DFT results

GGA-PBEsol gives Sr2SnTe3 (P-3m1) a formation energy of -1.22 eV/atom.
DFT-LDA predicts that Mg2AgAlTe4 (I-42m, #121) ((100) in-plane biaxial strain of -0.5%) has a theoretical smallest direct gap of 1.550 eV.
r²SCAN gives Nb2Co8NiTa (P3m1, #156) a magnetic moment of 0.87 μB/atom.
SCAN predicts that Cs2Na3Br5 (C2/m) (remark: doubtful: it includes the strain energy of another functional's geometry) has a formation energy of -1.96 eV/atom.
r2SCAN+rVV10 predicts that GeSn4S7Se3 (P3m1) has a formation energy of -0.46 eV/atom.
r²SCAN gives Ti4InAs3 (P63/mmc) (+3% biaxial strain in the (11-20) plane) a volume of 19.0 Å³/atom.
HSE predicts that MnFe2Co4Ni2 (P3m1, #156) has a density of states within about 0.2 eV of the Fermi level of 0.298 states/eV per atom, a spin polarisation near the Fermi level of -35.17 % and a largest spin moment on one atom of 3.569 μB.
r²SCAN gives Ca4PS2Cl (I4/mmm) an elastic Debye temperature of 438.1 K.
CAM-B3LYP predicts that CsAs4N3O6 (P6/mmm, #191) (strained +3.6% in shear between [1-100] and [11-20]) has a theoretical smallest direct gap of 7.500 eV.
GGA-PBEsol predicts that VGaF3 (Pm-3m, #221) ((001) in-plane biaxial strain of -1%) has a magnetic moment of 0.00 μB/atom.
PET-OMat-S (machine-learned potential) predicts that La3Au3Al4Ga2 (Cm, #8) (strained +5.4% in shear between [001] and [010]) has an energy relative to the unstrained cell of 5.542 meV/atom and a shear stress of 1.470 GPa.
HSE predicts that AgCu2SbS4 (I-42m) has a theoretical smallest direct gap of 0.740 eV.